Simulation summary

W$_{3}$MoSSe$_{7}$ (space group Pm, monoclinic), bismuth-for-selenium substitution (site 6 of 7), 1/14 substitution; r2SCAN+rVV10; ΔE$_{sub}$ 2.35 eV
SrIr$_{2}$Ge$_{2}$ (space group I4/mmm, tetragonal), (100) facet, 6.3 Å slab; rVV10; work function φ 4.05 eV
Ca5Sn2Sb (space group Fmmm); r2SCAN+SOC; D(E) averaged from about 0.4 eV below to about 0.4 eV above E$_{F}$ 0.289 states/eV per atom
Fe$_{13}$Co$_{3}$ (space group P4/mmm, tetragonal), neutral missing cobalt atom (site 3 of 3), 32-atom host supercell; r2SCAN+rVV10; D(E) averaged from about 0.4 eV below to about 0.4 eV above E$_{F}$ 0.558 states/eV per atom; spin polarization ratio near the Fermi energy -51.18 %; total magnetic moment per cell 78.58 μB; highest spin moment of any atom 2.945 μB
Hf$_{5}$TiRh$_{8}$In$_{2}$ (space group P2/m, monoclinic); r²SCAN; ρ 12.28 g/cm3; mean NN distance 2.673 Å; lattice parameter along the a axis 7.880 Å; unit-cell edge length b 4.540 Å; lattice parameter c 7.994 Å; cell angle beta (conventional cell) 109.5 °
Au$_{5}$Ag$_{4}$In$_{6}$ (space group Cm, monoclinic), lead-for-silver substitution (site 3 of 4), 1/12 substitution; GGA-PBEsol; D(E) averaged from about 0.4 eV below to about 0.4 eV above E$_{F}$ 0.353 states/eV per atom
MnSnSb$_{2}$O$_{8}$ (space group Cmmm, orthorhombic), (010) facet, 10.2 Å slab; r²SCAN (remark: not the ground state); mean NN distance 2.008 Å; slab thickness between the outermost nuclei 9.509 Å; closest atom–atom distance 1.945 Å
Mg$_{2}$Hg$_{4}$Se$_{3}$Te$_{3}$ (space group P1, triclinic), neutral missing mercury atom (site 3 of 4), 36-atom supercell, referenced to the pure elements; HSE (remark: doubtful: it includes the strain energy of another functional's geometry); E$_{f}$ 2.60 eV
Ti$_{4}$In (space group Immm, orthorhombic); r²SCAN; lattice parameter along the a axis 3.074 Å; unit-cell edge length b 3.925 Å; lattice parameter c 14.98 Å; ρ 5.629 g/cm3; mean NN distance 2.841 Å; closest atom–atom distance 2.812 Å
Ba2UZnO6 (space group Fm-3m), neutral U-on-Ba antisite, 40-atom cell; HISS; computed HOMO-LUMO energy gap ΔE$_{HL}$ 3.264 eV; total magnetic moment per cell 4 μB; highest spin moment of any atom 0.925 μB
K$_{3}$CrH$_{6}$ (space group Fm$\bar{3}$m, cubic), neutral interstitial chromium, 40-atom host supercell; EV93; total magnetic moment per cell 18.02 μB; highest spin moment of any atom 3.863 μB
Sr$_{2}$Pd$_{5}$AuGa$_{2}$ (space group P4mm, tetragonal); MACE-MPA-0 (machine-learned potential); compression modulus 76 GPa